Calculated properties

Compound, Symmetry, Case, Theory, δ(Sn) relative to CaSnO3 or SnO2 [mm/s], Quadrupole splitting ΔEQ of Sn [mm/s], Principal EFG component Vzz at the Sn site [×10²¹ V/m²], Sn-site field-gradient asymmetry parameter
MgNiSnO(PO4)2, Pnma, 119Sn Mössbauer spectrum, r²SCAN, -0.01, 1.02, -10.7, 0.96